DFT results

| crystal | symmetry | system | theory | remark | result |
|---|---|---|---|---|---|
| uncovered Mo(110) surface | - | reaction AlMe2(OiPr) → AlMe(OiPr)* + Me* (dissociative adsorption), 1.12 nm² cell | r²SCAN+rVV10 | the saddle covers only a later part of the step | zero-point correction to the activation barrier (from the start of the path) -0.03 eV; zero-point correction to the transition-state energy (relative to the separated reactants) -0.04 eV |
| aqueous half-reaction [Co(C2H4NO2)(H2O)4]²⁺ + e⁻ ⇌ [Co(C2H4NO2)(H2O)4]⁺ | - | ligand, in any protonation state: glycinate | r²SCAN-D4/SMD//B3LYP-D4 with 12 explicit outer waters | the method's mean absolute error on like measurements is 0.30 V | standard reduction potential vs SHE 0.39 V |
| CaRh$_{3}$B$_{2}$ (calcium rhodium boride) | P6/mmm | r2SCAN structure | PBEsol + Boltzmann transport with a constant mean free path | the same calculation in r2SCAN missed its lab check; a component's sign depends on the scattering that is assumed | ordinary weak-field Hall coefficient at 295 K (negative if electron-like) (field along a) -0.950 ×10⁻¹⁰ m³/C; ordinary weak-field Hall coefficient at 295 K (negative if electron-like) (field along c) 1.95 ×10⁻¹⁰ m³/C; ordinary weak-field Hall coefficient at 295 K (negative if electron-like) (averaged over directions) 0.017 ×10⁻¹⁰ m³/C |
| N_O defect in a-Ga-Zn-O (Ga/Zn = 5/1) | - | at an O site originally bonded to Ga at 1.90 Å, Ga at 1.92 Å, Zn at 2.01 Å, Zn at 2.12 Å | hybrid DFT (HSE06) | a learned potential made the glass; not checked against measurements, and a related check on crystals missed; a single hole may be bound too weakly; one site in one model | transition level below conduction band (+1/0) 1.34 eV; transition level below conduction band (0/-1) 1.76 eV; transition level above valence band (+1/0) 2.04 eV; transition level above valence band (0/-1) 1.62 eV |
| H-covered AlN(0001) with a 2×2 N-adatom reconstruction | - | reaction AlCH3(g) → AlCH3* (adsorption of a growth species), 1.00 nm² cell | HSE06-D3(BJ)//r²SCAN+rVV10 | not checked against measurements; a bond of the slab itself opens | adsorption energy (negative if bound) -2.67 eV |
| cation-codoped polar orthorhombic ZrO$_{2}$ containing Sr (6.25% of cation sites) and Mo (6.25% of cation sites) | - | stress-free, one quasi-random Zr28Sr2Mo2O64 cell, single domain, axis 1 the long one and 3 along the polarization as counted from fluorite | DFT (LDA) | not checked against measurements; uncertain, as one strain is very soft; functionals disagree widely | piezoelectric constant d33 -5.5 pm/V |
| RuCp2 adsorbed on β-Si3N4(0001) with 6.0 OH and 6.0 NH per nm² | - | coverage 0.67 per nm², intact | CCSD(T)-corrected RPA+rSE//r²SCAN+rVV10 | not checked against measurements; the cluster correction is less sure than usual; the surface is metastable, as it has a lower form | adsorption energy (negative if bound) -0.50 eV |
| C | Fd-3m | Se on C's site, charge 0, atom: Se with 7 C at 1.83 to 2.38 Å, part of the defect | HSE06 ΔSCF on r²SCAN geometries | such values missed their lab check, which had only other elements | core-level Se 3d binding-energy shift (relative to Se on C's site at charge +2) -5.01 eV |
| amorphous InGaZnO$_{4}$ (a-InGaZnO$_{4}$) | - | In atom (with a share of the trapped electrons; neighbours O at 2.15, 2.29, 2.32 and 2.40 Å; nearest metal Zn at 2.73 Å; 2.06 Å from the defect) at an O vacancy (charge 0; the missing O was bonded to 2 In, 1 Ga and 1 Zn; nearest metals In at 2.1 Å, Zn at 2.2 Å, In at 2.3 Å, Ga at 2.4 Å and Zn at 3.3 Å) | HSE06 ΔSCF on r²SCAN geometries | not checked against measurements; a learned potential made the glass | core-level In 3d binding-energy shift (relative to its element's mean in the defect-free film) -0.62 eV |
| uncovered Ru(0001) surface | - | reaction Ru(EtCp)2 → C14H17Ru* + H* (dissociative adsorption), 1.01 nm² cell | r²SCAN+rVV10 | - | zero-point correction to the adsorption energy before reaction -0.01 eV; zero-point correction to the reaction energy (from the separated reactants to the product) -0.19 eV |
| a-InGaZnO (In:Ga:Zn = 2:1:1) with one O atom replaced by N | - | at an O site originally bonded to Ga at 1.84 Å, Zn at 1.86 Å, In at 2.14 Å | HSE06 (relaxed in HSE06) | a learned potential made the glass; not checked against measurements, and a related check on crystals missed; one site in one model | transition level below conduction band (0/-1) 0.94 eV; transition level above valence band (0/-1) 1.52 eV |
| the aqueous cleavage of the Ga-O bond of Ga(OH)2(H2O)-OIn(OH)2(H2O) (a cluster model of an oxide of In, Ga, Zn or Sn, such as IGZO or ITO) by HF | - | 3 further explicit waters, etchant at 1 mol/L, a path on which the metal first binds the new group | PBE0-D3(BJ)/SMD//B3LYP-D4 | this method missed its lab check; includes the metal's uptake of water; the metal may hold too few waters; forms with a further bridge, which can be much lower, were left out | Gibbs energy of the reactant complex relative to the separated reactants (25 °C) -60.9 kJ/mol; Gibbs energy of the first transition state relative to the separated reactants (Ga-F forms, 25 °C) -27.8 kJ/mol; Gibbs energy of the intermediate relative to the separated reactants (with the bond whole and a new group other than water on the metal, 25 °C) -51.0 kJ/mol; Gibbs energy of the second transition state relative to the separated reactants (Ga-O breaks, 25 °C) -27.9 kJ/mol; Gibbs energy of the product complex relative to the separated reactants (25 °C) -42.1 kJ/mol |
| gaseous HfHCl⁺ | - | doublet, cation of: chlorohydridohafnium | ωB97X-D3(BJ) | - | harmonic wavenumber (mode 1 of 3 in ascending order) 433 cm-1; harmonic wavenumber (mode 2 of 3 in ascending order) 489 cm-1; harmonic wavenumber (mode 3 of 3 in ascending order) 1898 cm-1 |
| Ge(100)-(2×1), with one OH and one H on each dimer, and every OH on the same side of the row | - | band of the O-H stretch of OH bonded to Ge (the lower in wavenumber of 2 such; one mode per cell) at the reacting site after the step O-H* + HfCl4 → O-HfCl3* + HCl, 1.3 nm² cell | DFT (PBEsol) | not checked against measurements; the product may have lower forms; rough, from few k-points | infrared intensity (per cell, summed over both in-plane directions) 780 km/mol |
| Si(001)–Al$_{2}$O$_{3}$ interface | - | Al atom (bonded to 5 O at 1.78 to 1.97 Å; 1.9 Å into the amorphous Al2O3 from the interface) in a stack | hybrid DFT (HSE06) | one small model of the interface | intrinsic-atomic-orbital (IAO) charge of Al (ground state) 1.35 e |
| dissociative electron ionisation of an isolated SnOI molecule into SnI⁺, atomic oxygen and 2 outgoing electrons | - | - | B2GP-PLYP-D3(BJ)//ωB97X-D3(BJ) | not checked against measurements | thermochemical threshold energy at 0 K 10.18 eV |